Calculated properties

Compound & Symmetry & System & Theory & Remark & Total-energy difference E − E_Pnma [meV per atom] \\
\hline
Cl2 Sn1 & Fm3̄m & - & rev-vdW-DF2 & - & 53.13 \\
IrGe & P63/mmc & - & SCAN & doubtful: it includes the strain energy of another functional's geometry & 48.31 \\
CO2 & Pnma & started as Pna21 & DFT-LDA & doubtful: it includes the strain energy of another functional's geometry & -0.16 \\
Hf1 Se2 & Pa3̄ & - & PET-OMat-S (machine-learned potential) & doubtful: it includes the strain energy of another functional's geometry & 51.60 \\
Bi & Pnma & started as P21/m & PBEsol+D3 & - & 0.00 \\
Nb1 Ni1 Si1 & Imma & - & RPA@r2SCAN & - & 71.83 \\
Bi1 F1 S1 & P6₃mc & - & BEEF-vdW & - & 23.64 \\
Ge1 Rh1 & F4̄3m & - & r2SCAN+rVV10 & doubtful: it includes the strain energy of another functional's geometry & 585.2 \\
beta-SnSe & - & - & DFT-LDA & doubtful: it includes the strain energy of another functional's geometry & 0.21 \\
Ni1 Si1 V1 & P6̄2m & - & rSCAN & not the ground state; doubtful: it includes the strain energy of another functional's geometry & -0.32 \\
Cl2 Hg1 & Fm3̄m & - & rVV10 & doubtful: it includes the strain energy of another functional's geometry & 184.5 \\
Au1 Ba1 & Pm3̄m & - & HSE06 hybrid DFT & doubtful: it includes the strain energy of another functional's geometry & 34.33 \\
cubic CaTiO₃ & - & - & rigid-ion Morse (force field) & - & 29.86 \\
OF2 & P42/mnm & - & HSE06+D3(BJ) & doubtful: it includes the strain energy of another functional's geometry & 872.0 \\